Computed values

amorphous InGaZnO₄ slab bearing 6.9 OH per square nanometer of surface, band of the C-N stretch of NH bonded to C and Si (mixed with the rock of CH3 bonded to C; Si-N stretch of NH bonded to C and Si; one mode per cell) at the reacting site before the step O-SiH2(NHtBu)* + H2O → O-SiH2(OH)* + tBuNH2 (earlier: SiH2(NHtBu)2 binds at O-H and loses NHtBu as tBuNH2), cell covering 1.2 square nanometres by r2SCAN+rVV10 (remark: one small patch, and a learned potential made the glass) => mean bond distance of the stretching bonds 1.481 Å, bond-projected interatomic force constant in Cartesian coordinates 15.1 eV/Å², share of the assigned vibration in the band 39 %
SiHCl₃* → SiHCl₂* + Cl* over Si-terminated Mo₃Si(110) in the presence of 3.0 CO per nm², 1.35 nm² of surface per periodic cell by harmonic transition-state theory on r2SCAN+rVV10//rev-vdW-DF2 (remark: the same calculation in rev-vdW-DF2 missed its lab check on clean surfaces' barriers; DFT didn't follow the whole path) => log10(k_1/s⁻¹), forward step, T = 200 °C 10.8, log10(k_1/s⁻¹), forward step, T = 300 °C 11.0, log10(k_1/s⁻¹), forward step, T = 400 °C 11.1, log10 of the backward rate constant in site⁻¹ s⁻¹ at 300 °C and unit coverages 3.9
SiO₂ on InGaZnO₄ (both amorphous, model 2), O atom (bonded to 2 Si at 1.62 to 1.64 Å and 1 In at 2.48 Å; 5.0 Å from the defect's centre; 0.5 Å into the amorphous SiO2 from the interface) at an O vacancy (charge 0; 2.9 Å into the amorphous SiO2 from the interface) in a stack by PBEsol ΔSCF on HSE06 geometries (remark: atoms' shifts narrowly missed their lab check; one small model of the interface; includes a wider rearrangement of the stack; atoms move off their sites; the carrier is trapped on other atoms nearby; not converged with the cell's size) => O 1s core-level shift (CLS) referenced to the same atom in the defect-free cell 1.72 eV, initial-state O 1s binding energy shift relative to the same atom in the defect-free structure 1.04 eV
reaction Al(N(CH3)2)I2* → Al(N(CH3)2)I* + I* on Al-terminated D023-ZrAl3(110) by RPBE//rev-vdW-DF2 (remark: this method puts whole depositions too far uphill) => reaction energy relative to isolated adsorbed species, without coadsorbate interactions -0.41 eV
a-In–Ga–Zn–O with cation ratio In:Ga:Zn = 1:3:2, O atom (neighbours Ga at 1.80 Å (which has 5 O), Zn at 2.00 Å (5 O), In at 2.12 Å (5 O); 3.04 Å from the defect) at an O vacancy (charge +2; the missing O was bonded to 2 Ga and 1 Zn; nearest metals Ga at 1.9 Å, Zn at 2.1 Å, Ga at 2.6 Å, Ga at 3.2 Å and Zn at 3.3 Å), 1 eV broadening applied, energy calibrant: measured ZnO peak by r2SCAN with a full core hole (remark: such values missed their lab check; a learned potential made the glass) => oxygen K-edge XAS onset (0.25 Mb cross-section threshold) 531.51 eV, centre of gravity of the oxygen K-edge X-ray absorption spectrum over 528–548 eV 538.39 eV, energy position of peak 1 of 2 in the O K-edge X-ray absorption near-edge structure 535.2 eV, O K-edge photoabsorption peak location (no. 2 of 2) 539.3 eV
amorphous In-Ga-Zn oxide (In:Ga:Zn = 1:3:6), H atom (of a hydroxyl; nearest O at 0.997 and 1.61 Å; its O has Zn at 1.98 Å (which has 4 O), Zn at 2.05 Å (4 O), Zn at 2.08 Å (4 O)) at interstitial H (charge +1; as a hydroxyl; nearest metals Zn at 2.4 Å, Zn at 2.4 Å, Zn at 2.5 Å, Ga at 2.6 Å and Zn at 2.6 Å) by LAK on r2SCAN geometries (remark: such values missed their lab check, which had only other elements; a learned potential made the glass) => ²H quadrupole coupling constant C_Q 0.190 MHz, EFG asymmetry parameter η 0.02
Pd atom occupying an Ti site in amorphous TiSi, avg. over sites by RPBE on r2SCAN geometries (remark: not checked against measurements; a learned potential made the glass; some hops differ from the host atom's; other atoms move most in some hops; sites were chosen for an easy hop of the host's atom) => ΔE_a vs Ti self-diffusion, vacancy hop (barrier difference − binding) -0.52 eV
vitreous Si₂N₂O, reaction Si-N + HCl → Si-Cl + H-N of one molecule with one Si-N bond, one representative bond, d(Si–N) = 1.7 Å, forming ∠Si–N–Si = 111° and 116°, attacked Si bound to 4 N, leaving N to 3 Si by PBE0-D3(BJ) on r2SCAN+rVV10 geometries (remark: the same calculation in r2SCAN+rVV10 missed its lab check on reaction energies; a learned potential made the glass; the molecule splits at another bond first; the attacked bond doesn't fully break) => ΔE_rxn (vs. free molecule + empty glass, negative = favourable) 0.72 eV